Computed values

When an O atom (bonded to 1 In, 1 Ga and 1 Zn at 1.86 to 2.10 Å) in amorphous 2:1:1 indium-gallium-zinc oxide (sample 3, generated by quenching, no defect introduced) is calculated with r²SCAN with semicore states (remark: such values missed their lab check; a learned potential made the glass), the quadrupole coupling C_Q of ¹⁷O is 5.14 MHz. We ran HSE06 on r²SCAN geometries on an O atom (bonded to 1 In and 2 Ga; 3.29 Å from the defect) at an O vacancy holding one H (charge +1; as H on metal; the missing O was bonded to 2 In and 1 Ga; nearest metals Ga at 1.9 Å, In at 2.0 Å, In at 2.4 Å, Ga at 3.3 Å and Zn at 3.4 Å) in amorphous InGaZnO₄ cooled from the melt at 3 K/ps (remark: such values missed their lab check; a learned potential made the glass) and found that its quadrupole coupling C_Q of ¹⁷O is 6.22 MHz. We ran HSE06 on r²SCAN geometries on an O atom (bonded to 2 In and 2 Zn; 3.18 Å from the defect) at an O vacancy holding one H (charge +1; as H on metal; the missing O was bonded to 2 In and 2 Zn; nearest metals Zn at 1.8 Å, In at 2.2 Å, In at 2.4 Å, Zn at 2.6 Å and Zn at 3.0 Å) in non-crystalline In-Zn oxide of metal composition In:Zn = 1:3 (remark: such values missed their lab check; a learned potential made the glass; the sign means little, as η is near 1) and found that its quadrupole coupling C_Q of ¹⁷O is -3.28 MHz. When an O atom (bonded to 2 In and 2 Zn; 2.84 Å from the defect) at interstitial H (charge -1; as H on metal; nearest metals Zn at 1.8 Å, In at 1.9 Å, Zn at 2.0 Å, Zn at 3.0 Å and In at 3.1 Å) in amorphous In-Zn oxide (In:Zn = 1:1) is calculated with DFT (r2SCAN) (remark: such values missed their lab check; a learned potential made the glass; it may ionize in a larger cell; usually not the lowest form at this charge), the quadrupole coupling C_Q of ¹⁷O is 2.43 MHz and the field-gradient asymmetry η is 0.44. We ran DFT (r2SCAN) on an O atom (of a hydroxyl; neighbours Zn at 2.06 Å (which has 4 O), In at 2.24 Å (6 O), In at 2.30 Å (6 O); H at 0.972 Å; 0.97 Å from the defect) at interstitial H (charge -1; as a hydroxyl; nearest metals Zn at 2.5 Å, In at 2.6 Å, In at 2.7 Å, In at 3.4 Å and In at 3.6 Å) in amorphous 10:1:1 indium-gallium-zinc oxide (remark: such values missed their lab check; a learned potential made the glass; it may ionize in a larger cell; metals trap two of the electrons, and in HSE06 such forms are almost never as stable as charge +1; includes a lasting rearrangement of the glass) and found that its quadrupole coupling C_Q of ¹⁷O is -6.34 MHz and its field-gradient asymmetry η is 0.29. We ran r²SCAN with semicore states on an O atom (bonded to 1 In, 1 Ga and 2 Zn at 1.82 to 2.26 Å) in amorphous 4:2:3 indium-gallium-zinc oxide (sample 6, generated by quenching, no defect introduced) (remark: such values missed their lab check; a learned potential made the glass) and found that its quadrupole coupling C_Q of ¹⁷O is 1.89 MHz. When an O atom (of a hydroxyl; neighbours Ga at 1.94 Å (which has 5 O), Ga at 2.00 Å (5 O); H at 0.971 Å; 0.97 Å from the defect) at an O vacancy holding two H (charge +2; as one H on metal and a hydroxyl; the missing O was bonded to 1 In, 1 Ga and 2 Zn; nearest metals Ga at 1.7 Å, Zn at 2.1 Å, Zn at 2.3 Å, In at 2.8 Å and Ga at 3.5 Å) in amorphous 1:3:2 indium-gallium-zinc oxide is calculated with DFT (r2SCAN) (remark: such values missed their lab check; a learned potential made the glass), the quadrupole coupling C_Q of ¹⁷O is 7.61 MHz and the field-gradient asymmetry η is 0.63. We ran LAK on r²SCAN geometries on an O atom (bonded to 1 In and 3 Zn at 1.91 to 2.09 Å) in non-crystalline In-Zn oxide of metal composition In:Zn = 1:2 (sample 1, generated by quenching, no defect introduced) (remark: such values missed their lab check; a learned potential made the glass) and found that its quadrupole coupling C_Q of ¹⁷O is 1.84 MHz. When an O atom (bonded to 1 In, 1 Ga and 2 Zn; 3.96 Å from the defect) at interstitial H (charge -1; as H on metal; nearest metals Ga at 1.7 Å, In at 1.9 Å, Zn at 2.7 Å, In at 3.1 Å and Zn at 3.2 Å) in amorphous 1:1:2 indium-gallium-zinc oxide is calculated with DFT (r2SCAN) (remark: such values missed their lab check; a learned potential made the glass; usually not the lowest form at this charge), the quadrupole coupling C_Q of ¹⁷O is -2.55 MHz and the field-gradient asymmetry η is 0.18. We ran HSE06 on r²SCAN geometries on an O atom (bonded to 3 Ga; 2.45 Å from the defect) at an O vacancy holding two H (charge 0; as two H on metals; the missing O was bonded to 2 Ga and 2 Zn; nearest metals Zn at 1.8 Å, Ga at 2.0 Å, Ga at 2.1 Å, Zn at 2.3 Å and Ga at 3.3 Å) in non-crystalline Ga-Zn oxide of metal composition Ga:Zn = 5:1 (remark: such values missed their lab check; a learned potential made the glass; the sign means little, as η is near 1) and found that its quadrupole coupling C_Q of ¹⁷O is 6.46 MHz. We ran LAK on r²SCAN geometries on an O atom (neighbours Ga at 1.89 Å (which has 4 O), Ga at 1.94 Å (5 O), Zn at 1.99 Å (3 O), Zn at 2.18 Å (4 O); 2.5 Å from the defect) at an O vacancy (charge 0; the missing O was bonded to 1 Ga and 3 Zn; nearest metals Zn at 1.5 Å, Ga at 1.7 Å, Zn at 1.8 Å, Zn at 2.5 Å and Ga at 3.3 Å) in amorphous Ga-Zn oxide (Ga:Zn = 1:1) (remark: such values missed their lab check; a learned potential made the glass) and found that its quadrupole coupling C_Q of ¹⁷O is 2.51 MHz and its field-gradient asymmetry η is 0.58. When an O atom (bonded to 1 In and 2 Ga; 2.72 Å from the defect) at interstitial H (charge -1; as H on metal; nearest metals Zn at 1.7 Å, Ga at 1.7 Å, Ga at 3.1 Å, Ga at 3.4 Å and Zn at 3.5 Å) in amorphous In-Ga-Zn oxide (In:Ga:Zn = 2:2:1) is calculated with DFT (r2SCAN) (remark: such values missed their lab check; a learned potential made the glass; usually not the lowest form at this charge), the quadrupole coupling C_Q of ¹⁷O is 5.85 MHz and the field-gradient asymmetry η is 0.11. We ran LAK on r²SCAN geometries on an O atom (bonded to 1 In, 1 Ga and 1 Zn; 2.95 Å from the defect) at interstitial H (charge -1; as H on metal; nearest metals In at 1.8 Å, In at 2.0 Å, Zn at 3.0 Å, Zn at 3.0 Å and Zn at 3.2 Å) in amorphous 1:1:4 indium-gallium-zinc oxide (remark: such values missed their lab check; a learned potential made the glass; usually not the lowest form at this charge; includes a lasting rearrangement of the glass) and found that its quadrupole coupling C_Q of ¹⁷O is 4.71 MHz. When an O atom (neighbours Zn at 1.88 Å (which has 4 O), Zn at 1.95 Å (5 O), In at 2.10 Å (5 O); 2.62 Å from the defect) at interstitial H (charge -1; as H on metal; nearest metals In at 1.8 Å, In at 2.5 Å, In at 2.9 Å, Zn at 3.3 Å and Zn at 3.5 Å) in amorphous 4:1:1 indium-gallium-zinc oxide is calculated with DFT (r2SCAN) (remark: such values missed their lab check; a learned potential made the glass; usually not the lowest form at this charge; includes a lasting rearrangement of the glass), the quadrupole coupling C_Q of ¹⁷O is 4.52 MHz and the field-gradient asymmetry η is 0.42. We ran LAK on r²SCAN geometries on an O atom (bonded to 3 Ga at 1.84 to 1.99 Å) in amorphous Ga-Zn oxide (Ga:Zn = 2:1) (defect-free, quenched sample 1) (remark: such values missed their lab check; a learned potential made the glass) and found that its quadrupole coupling C_Q of ¹⁷O is 6.28 MHz. When an O atom (bonded to 3 Ga; 3.94 Å from the defect) at interstitial H (charge -1; as H on metal; nearest metals In at 1.8 Å, Ga at 2.1 Å, In at 2.3 Å, Ga at 3.3 Å and In at 3.4 Å) in non-crystalline In-Ga oxide of metal composition In:Ga = 1:1 is calculated with LAK on r²SCAN geometries (remark: such values missed their lab check; a learned potential made the glass; usually not the lowest form at this charge), the quadrupole coupling C_Q of ¹⁷O is 5.41 MHz. We ran HSE06 on r²SCAN geometries on an O atom (bonded to 1 Ga and 2 Zn; 3.99 Å from the defect) at interstitial H (charge +1; as a hydroxyl; nearest metals Zn at 2.3 Å, Ga at 2.4 Å, Ga at 2.8 Å, Zn at 3.0 Å and Zn at 3.1 Å) in non-crystalline Ga-Zn oxide of metal composition Ga:Zn = 1:2 (remark: such values missed their lab check; a learned potential made the glass; includes a lasting rearrangement of the glass) and found that its quadrupole coupling C_Q of ¹⁷O is 5.22 MHz. We ran r²SCAN with semicore states on an O atom (bonded to 1 In and 2 Ga at 1.84 to 2.19 Å) in amorphous 3:1:1 indium-gallium-zinc oxide (sample 2, generated by quenching, no defect introduced) (remark: such values missed their lab check; a learned potential made the glass) and found that its quadrupole coupling C_Q of ¹⁷O is 3.75 MHz. When an O atom (bonded to 1 Ga and 3 Zn; 3.88 Å from the defect) at interstitial H (charge -1; as a hydroxyl; nearest metals Ga at 2.4 Å, Zn at 2.4 Å, Zn at 2.6 Å, Zn at 2.7 Å and Zn at 2.9 Å) in amorphous 2:1:2 indium-gallium-zinc oxide is calculated with LAK on r²SCAN geometries (remark: such values missed their lab check; a learned potential made the glass; metals trap two of the electrons, and in HSE06 such forms are almost never as stable as charge +1; includes a lasting rearrangement of the glass), the quadrupole coupling C_Q of ¹⁷O is 1.41 MHz. When an O atom (bonded to 2 In and 1 Ga; to 3 In and 1 Ga without the defect; 1.92 Å from the defect) at an O vacancy (charge +2; the missing O was bonded to 2 In, 1 Ga and 1 Zn; nearest metals In at 2.1 Å, In at 2.3 Å, Ga at 2.4 Å, Zn at 2.9 Å and Ga at 3.3 Å) in amorphous 3:1:2 indium-gallium-zinc oxide is calculated with HSE06 on r²SCAN geometries (remark: such values missed their lab check; a learned potential made the glass; includes a lasting rearrangement of the glass), the quadrupole coupling C_Q of ¹⁷O is 4.28 MHz. When an O atom (bonded to 1 In, 1 Ga and 1 Zn; 2.49 Å from the defect) at an O vacancy (charge +2; the missing O was bonded to 1 In and 2 Ga; nearest metals Ga at 2.1 Å, In at 2.4 Å, Ga at 2.5 Å, Ga at 3.2 Å and Ga at 3.4 Å) in amorphous 1:2:1 indium-gallium-zinc oxide is calculated with HSE06 on r²SCAN geometries (remark: such values missed their lab check; a learned potential made the glass), the quadrupole coupling C_Q of ¹⁷O is 4.63 MHz.